O on Se's site beside O on Se's site in the same plane in free-standing monolayer 2H-MoSe2 by rev-vdW-DF2 => most stable charge with Fermi level in mid gap 0.00 e
polar o-phase (Pca21) Hf$_{0.5}$Zr$_{0.5}$O$_2$(001) with RuAl(110) top and bottom contacts shorted together, 8 cation planes thick, ordered alloy, CsCl-type RuAl strained to fit the film, abrupt single-domain model, polarization counted from cubic fluorite, with 1/2 O removed for each outermost cation at its top interface by RPBE on r²SCAN+rVV10 geometries (remark: not checked against measurements) => difference between the polarities in the two interfaces' mean electron barrier (polarized up minus down) 0.04 eV, energy difference between the polarities (polarized up minus down) 0.14 J/m²
A-La$_2$O$_3$, fluorine substitutional on oxygen complexed with a nitrogen substitutional on oxygen (F$_{O}$–N$_{O}$), charge -2, on the O site with 6 La at 2.73 Å and the O site with 4 La at 2.37 to 2.45 Å, atom: O with 4 La at 2.34 to 2.47 Å, 4.0 Å from the defect by HSE06 ΔSCF on r²SCAN geometries (remark: such values missed their lab check) => core-level O 1s binding-energy shift (relative to the same site in the perfect crystal) -0.34 eV, core-level O 1s binding-energy shift (relative to the mean over O's sites in the perfect crystal) -0.21 eV
freestanding ZrO$_2$ membrane with (101) faces and 6 cation layers, derived from the tetragonal P42/nmc polymorph, indexed on a 3.6 × 3.6 × 5.2 Å cell, with 2 H2O taken up on each face, doped with 2 La for Zr and 1 O vacancy per 45 Å² cell, dopants in the outermost cation layer by r²SCAN+rVV10 (remark: not checked against measurements; includes a lasting rearrangement of the host) => mean change on doping in the bond vectors of cation layer 1 (counted from the face near the dopants) 0.84 Å, mean change on doping in the bond vectors of cation layer 2 (counted from the face near the dopants) 0.49 Å, mean change on doping in the bond vectors of cation layer 3 (counted from the face near the dopants) 0.14 Å, mean change on doping in the bond vectors of cation layer 4 (counted from the face near the dopants) 0.05 Å, mean change on doping in the bond vectors of cation layer 5 (counted from the face near the dopants) 0.02 Å, mean change on doping in the bond vectors of cation layer 6 (counted from the face near the dopants) 0.02 Å
amorphous Ga-Zn oxide (Ga:Zn = 1:1), O atom (bonded to 2 Ga and 1 Zn at 1.87 to 2.02 Å), defect-free, quenched sample 6 by LAK on r²SCAN geometries (remark: such values missed their lab check; a learned potential made the glass) => quadrupole coupling C_Q of ¹⁷O 5.22 MHz
Ru in P63/mmc, Mo-N pair (Mo on Ru's site and interstitial N), 96-site supercell, 2.02 Å apart, sharing 4 host neighbours, N beside 5 Ru by PBEsol on rescaled r²SCAN geometries (remark: not checked against measurements) => binding energy (positive if they attract) 0.416 eV
tetragonal AlInP$_2$ in P$\bar{4}$m2, silver substitutional on aluminum (Ag$_{Al}$) by r²SCAN with HSE06 band edges (remark: not converged with the cell's size; may be too deep; less sure for a partly filled d or f shell; a charge may not be stable) => transition level above valence band (+1/0) 0.08 eV, transition level below conduction band (+1/0) 2.19 eV
α-quartz SiO2 in P3221, Ga on Si's site next to Zr on Si's site, net spin 2 μB at charge +1 and 1 μB at charge 0, in a metastable form at charge 0 by r2SCAN (remark: it has rearranged away from the named sites; the same atoms are lower as another defect; one vibration describes it poorly; one charge would lose its carrier to a band; from an extrapolated curve; such values missed their lab check) => Huang Rhys factor (charge +1, from the geometry of charge 0) 47
Pd substituting for one Co atom at a depth of 0.9 Å in Co/Si-terminated CoSi(100) by rev-vdW-DF2 (remark: this method missed its lab check on pure metals; the clean slab may be magnetic) => substitution energy (Pd taken from solid Pd, Co returned to ferromagnetic solid Co) 0.09 eV
SiF on Si-terminated tetragonal WSi$_2$(112) in the presence of preadsorbed oxygen (12.9 × 10¹⁴ atoms/cm²), 1.24 nm² cell by rev-vdW-DF2 (remark: the surface itself rearranges; the layer rearranges into a higher form than its reference, and a lower one may exist; may include a further rebuilding of the surface) => net Bader charge on the adsorbate 0.00 e, work function change on adsorption 0.07 eV, highest harmonic wavenumber of the adsorbate 800 cm-1
amorphous In-Ga-Zn oxide (In:Ga:Zn = 1:1:2), O atom (bonded to 2 In and 1 Ga; to 1 In, 1 Ga and 1 Zn without the defect; 3.98 Å from the defect) at an O vacancy (charge +2; the missing O was bonded to 2 In and 2 Zn; nearest metals Zn at 2.3 Å, In at 2.3 Å, In at 2.4 Å, Zn at 2.9 Å and Zn at 3.2 Å) by LAK on r²SCAN geometries (remark: such values missed their lab check; a learned potential made the glass; includes a lasting rearrangement of the glass; the sign means little, as η is near 1) => quadrupole coupling C_Q of ¹⁷O -3.94 MHz
pristine AlN(10$\bar{1}$0), surface Al atom (bonded to 3 N, and to C of the adsorbate; level with the adsorbate-free surface's top heavy atom) beside reacted AlEt3 (split into C4H10Al (on Al and N) and C2H5 (on Al)), coverage 1.08 per nm² by r²SCAN ΔSCF on r²SCAN+rVV10 geometries (remark: its lab check passed, but had no case like this; other products may be lower) => core-level Al 2p3/2 binding-energy shift (relative to the substrate's own line) 0.89 eV, initial-state part of the Al 2p3/2 shift (relative to the substrate's own line) 0.81 eV, final-state (screening) part of the Al 2p3/2 shift (relative to the substrate's own line) 0.08 eV
gas-phase protolysis Ni(CH2CHCH2)Cp + CH3CH2OH → Ni(CH2CHCH2)(CH3CH2O) + CpH by transition-state theory with Eckart tunneling on PW6B95-D3(BJ)//ωB97X-D3(BJ) (remark: the same calculation in ωB97M-V missed its lab check on rates) => log10 of the rate constant in cm³ molecule⁻¹ s⁻¹ (100 °C, high-pressure limit) -27.8, log10 of the rate constant in cm³ molecule⁻¹ s⁻¹ (200 °C, high-pressure limit) -24.9, log10 of the rate constant in cm³ molecule⁻¹ s⁻¹ (300 °C, high-pressure limit) -23.1, log10 of the rate constant in cm³ molecule⁻¹ s⁻¹ (400 °C, high-pressure limit) -21.8
freestanding HfO$_2$ membrane with (112) faces and 8 cation layers, derived from the tetragonal P42/nmc polymorph, indexed on a 3.6 × 3.6 × 5.2 Å cell, with 3 × (O replaced by 2 F) on each face per 36 Å² cell by one-shot HSE06 on r²SCAN+rVV10 orbitals and geometries (remark: not checked against measurements; it may have no barrier to the lower form; only metastable; the k-mesh can miss a band edge) => electron affinity (from the bulk band edge, face with the higher vacuum level) 4.47 eV, electron affinity (from the bulk band edge, face with the lower vacuum level) 4.42 eV
amorphous indium zinc oxide with an atomic In:Zn ratio of 1:1, O atom (bonded to 3 In and 1 Zn; 2.79 Å from the defect) at an O vacancy holding one H (charge +1; as H on metal; the missing O was bonded to 3 In; nearest metals In at 1.9 Å, In at 2.3 Å, In at 2.6 Å, Zn at 3.3 Å and Zn at 3.3 Å) by r2SCAN (remark: not checked against measurements; a learned potential made the glass; includes a lasting rearrangement of the glass; without the cell's charged background, about 0.2 eV higher per unit of positive charge; with the core hole its sign may differ) => initial-state O 1s binding-energy shift (relative to its element's mean in the defect-free film) 0.11 eV, initial-state O 1s binding-energy shift (relative to the same atom without the defect) -0.03 eV
Si$_{52}$N$_{56}$H$_{16}$ supercell representing Si-rich amorphous SiN:H with 13 at% H, reaction Si-H + NH3 → Si-NH2 + H2 of one molecule with one Si-H bond, at one 1.49 Å bond picked for a low transition state, with the attacked Si bonded to 2 H and 2 N, and the leaving H to 1 Si by PBE0-D3(BJ) on r²SCAN+rVV10 geometries (remark: the glass is a bond-switching model) => calculated gap of the cell at Γ (before the molecule comes) 3.99 eV, calculated gap of the cell at Γ (with the molecule beside it, before it reacts) 3.96 eV, calculated gap of the cell at Γ (at the transition state) 4.02 eV, calculated gap of the cell at Γ (in the product) 3.98 eV